tetragonal SnZr2 in I4/mmm, #139, (110) slab, 13.1 Å thick layer; GAM (remark: doubtful: it includes the strain energy of another functional's geometry); surface energy 1.63 J/m²
rhombohedral Lu2Te3 (lutetium(III) telluride) in R-3, #148, (11-20) slab, 3.7 Å thick layer; r²SCAN; surface energy 0.66 J/m²